Si hopping along Si³⁺-O-Si⁴⁺ at a Si(110)/SiO2 interface, model A (across 1: Si-O-Si 125°) at -0.1% strain was studied in HSE, where its formation energy relative to the atom in crystalline Si equals 3.39 eV, its energy change in the hop equals 0.08 eV and its migration barrier equals 0.11 eV.
an oxygen adlayer on an Os(0001) slab at +4% strain with the second metal layer replaced by Rh was studied in the mean of r²SCAN and BEEF-vdW, where its O adsorption energy at 1/4 ML equals -3.13 eV, its upright O vibration at 1/4 ML equals 443 cm⁻¹ and its energy of swapping the top two layers under oxygen equals -0.17 eV/atom.
Within a tunnelling model on HSE06 with spin–orbit coupling, P for Si in plane 2 (site 1, with 2 Ge and 2 Si as neighbours) at a contact of amorphous Ti0.62(Si,Ge)0.38 on Si0.5Ge0.5, sample 2 is found to have a log10 of the contact resistivity in Ω cm² of -9.09.
a Mo Σ13(134) CSL boundary was studied in r²SCAN (our DFT code, on a learned potential's structure, mesh ang: 45), where its boundary energy equals 1.965 J/m².
Within r²SCAN, the Rh Σ5(310) grain boundary with C at interstitial site 1 is found to have a segregation energy per defect of -0.68 eV, a boundary energy of 1.01 J/m², an excess volume of 0.550 Å and a specific resistance of 0.516 fΩ m².
oxygen on Ir_ML/Os/Ru(0001) was studied in r²SCAN (our DFT code, four layers), where its O adsorption energy from 1/2 to 1 ML equals -0.16 eV.
the Ge hop at the Si(110)-SiO2 interface (model A, entry 30, path Si1+ → Si1+ → O, Si-Si = 2.36 Å, Si-O-Si = 143 deg) was studied in HSE, where its migration barrier equals 0.68 eV.
a Σ17(223) grain boundary in Ir with H at interstitial site 2, C at interstitial site 3, substitutional N at the loose site and substitutional P at the tight site was studied in r²SCAN, where its segregation energy per defect equals -1.10 eV, its boundary energy equals -0.92 J/m², its excess volume equals 1.22 Å and its specific resistance equals 1.061 fΩ m².
Within LDA (VASP, on a learned potential's structure, grain ang: 14, mesh ang: 32, relaxed ang: 10), the Ru (10-11) grain boundary with S at interstitial site 2 is found to have a segregation energy per defect of -0.18 eV and a boundary energy of 0.45 J/m².
C diffusion via the O–Hf–NH path at the SiO2/Si(110) interface (Hf on the Si⁴⁺ site, NH on the O site, model A, around site 11, ∠Si–O–Si = 131° and 134°) was studied in PET-MAD (a learned potential), where its energy change in the hop equals -1.57 eV.
Within r²SCAN, a Σ17(223) grain boundary in Ir with C in hole 3 and N for its roomy atom and P for its tight atom is found to have a segregation energy per defect of -1.21 eV and an excess volume of 1.14 Å.
Within the mean of r²SCAN and BEEF-vdW, O on Re(0001) under +3% strain is found to have a O adsorption energy at 1/4 ML of -3.76 eV, a O adsorption energy from 1/4 to 1/2 ML of -3.63 eV, a change in work function at 1/4 ML of 0.09 eV, a upright O vibration at 1/4 ML of 518 cm⁻¹ and an energy of swapping the top two layers under oxygen of 0.00 eV/atom.